First-principles data

hybrid DFT (HSE06) gives a N_O center in monoclinic hafnia (most favourable atomic arrangement for each defect charge) (remark: the supercell may bias an open shell's anisotropy; its two charges lie on unlike sites or axes; not checked against measurements) a (+2/-1) charge transition level above the VBM at -1.5% hydrostatic volume change of 1.726 eV, a (+2/-1) charge transition level above the VBM at +1.5% hydrostatic volume change of 1.738 eV, an ε(+2/-1) − E_VBM at -2% biaxial (001) strain of 1.795 eV, an ε(+2/-1) − E_VBM at +2% biaxial (001) strain of 1.727 eV, a thermodynamic transition level ε(+2/-1) relative to the valence band maximum, uniaxial stress along [100] giving -1% strain of 1.750 eV and a thermodynamic transition level ε(+2/-1) relative to the valence band maximum, uniaxial stress along [100] giving +1% strain of 1.704 eV. hybrid DFT (HSE06) gives a Mn_Si center in 4H-silicon carbide (most favourable atomic arrangement for each defect charge) (remark: not checked against measurements) a (+1/0) charge transition level above the VBM at -1.5% hydrostatic volume change of 1.091 eV, a (+1/0) charge transition level above the VBM at +1.5% hydrostatic volume change of 1.008 eV, an ε(+1/0) − E_VBM at -2% biaxial (001) strain of 0.924 eV, an ε(+1/0) − E_VBM at +2% biaxial (001) strain of 0.995 eV, a thermodynamic transition level ε(+1/0) relative to the valence band maximum, uniaxial stress along [100] giving -1% strain of 0.971 eV and a thermodynamic transition level ε(+1/0) relative to the valence band maximum, uniaxial stress along [100] giving +1% strain of 1.019 eV. hybrid DFT (HSE06) gives a Taᵢ center in β-silicon nitride (most favourable atomic arrangement for each defect charge) (remark: the supercell may bias an open shell's anisotropy; not checked against measurements) a (+2/+1) charge transition level above the VBM at -1.5% hydrostatic volume change of 3.120 eV, a (+2/+1) charge transition level above the VBM at +1.5% hydrostatic volume change of 3.125 eV, an ε(+2/+1) − E_VBM at -2% biaxial (001) strain of 2.940 eV, an ε(+2/+1) − E_VBM at +2% biaxial (001) strain of 3.285 eV, a thermodynamic transition level (+2/+1) relative to the valence band maximum, uniaxial stress along [100] giving -1% strain, energetically preferred orientation of 3.059 eV and a thermodynamic transition level (+2/+1) relative to the valence band maximum, uniaxial stress along [100] giving +1% strain, energetically preferred orientation of 3.094 eV. hybrid DFT (HSE06) predicts that a Cd_Si center in diamond cubic silicon (most favourable atomic arrangement for each defect charge) has a (-1/-2) charge transition level above the VBM at -1.5% hydrostatic volume change of 0.814 eV, a (-1/-2) charge transition level above the VBM at +1.5% hydrostatic volume change of 0.819 eV, an ε(-1/-2) − E_VBM at -2% (001) biaxial strain, lowest-energy orientation of 0.789 eV, an ε(-1/-2) − E_VBM at +2% (001) biaxial strain, lowest-energy orientation of 0.728 eV, a thermodynamic transition level (-1/-2) relative to the valence band maximum, uniaxial stress along [110] giving -1% strain, energetically preferred orientation of 0.791 eV and a thermodynamic transition level (-1/-2) relative to the valence band maximum, uniaxial stress along [110] giving +1% strain, energetically preferred orientation of 0.804 eV.